Computed values

Calculations on a vacancy of N in Si2N2O (Cmc21) (charge 0, spin 1/2, about C1 symmetry) with r2SCAN on HSE06 geometries (remark: a lower, rearranged state exists; the state is in doubt) yield a net spin magnetization summed over all N sites of 0.18 electrons, a net spin magnetization summed over all O sites of 0.09 electrons and a net spin magnetization summed over all Si sites of 0.72 electrons.

Calculations on N on O's site in wurtzite ZnO (P63mc) (charge +2, spin 1/2, about Cs symmetry) with PBEsol on HSE06 geometries (remark: this charge is never the stable one) yield a net spin magnetization summed over all N sites of 0.45 electrons, a net spin magnetization summed over all O sites of 0.43 electrons and a net spin magnetization summed over all Zn sites of 0.12 electrons.

Calculations on O on N's site next to a vacancy of N in beta-Si3N4 (P63/m) (charge -1, spin 1/2, on the N site with 3 Si at a mean 1.73 Å and the N site with 3 Si at a mean 1.74 Å, about Cs symmetry) with HSE06 yield a net spin magnetization summed over all N sites of 0.24 electrons, a net spin magnetization summed over all O sites of 0.03 electrons and a net spin magnetization summed over all Si sites of 0.73 electrons.

With PBEsol on HSE06 geometries, we obtain for a substitutional nitrogen impurity at the oxygen site in tetragonal rutile tin(IV) oxide (q = +3, S = 1, approximate C1 symmetry) (remark: this charge is never the stable one) a net spin magnetization summed over all N sites of 1.12 electrons, a net spin magnetization summed over all O sites of 0.81 electrons and a net spin magnetization summed over all Sn sites of 0.08 electrons.

With PBEsol on HSE06 geometries, we obtain for a substitutional nitrogen impurity at the oxygen site in anatase titanium(IV) oxide (q = +2, S = 1/2, approximate Cs symmetry) (remark: this charge is never the stable one) a net spin magnetization summed over all N sites of 0.64 electrons, a net spin magnetization summed over all O sites of 0.36 electrons and a net spin magnetization summed over all Ti sites of 0.00 electrons.

With PBEsol on HSE06 geometries, we obtain for a substitutional nitrogen impurity at the oxygen site in zircon-type ZrSiO4 (q = 0, S = 1/2, approximate Cs symmetry) a net spin magnetization summed over all N sites of 0.78 electrons, a net spin magnetization summed over all O sites of 0.21 electrons, a net spin magnetization summed over all Si sites of 0.01 electrons and a net spin magnetization summed over all Zr sites of -0.01 electrons.

Calculations on interstitial nitrogen adjacent to interstitial oxygen in diamond cubic elemental silicon (No. 227) (q = 0, S = 1/2, approximate Cs symmetry) with PBEsol on HSE06 geometries (remark: this charge is never the stable one) yield a net spin magnetization summed over all N sites of 0.01 electrons, a net spin magnetization summed over all O sites of 0.01 electrons and a net spin magnetization summed over all Si sites of 0.97 electrons.

Calculations on a substitutional nitrogen impurity at the oxygen site in m-zirconium oxide (+2 charge state, spin-1/2, at the O site with 3 Zr neighbors at an average distance of 2.09 Å, near-C1 symmetry) with HSE06 yield a net spin magnetization summed over all N sites of 0.78 electrons, a net spin magnetization summed over all O sites of 0.22 electrons and a net spin magnetization summed over all Zr sites of 0.01 electrons.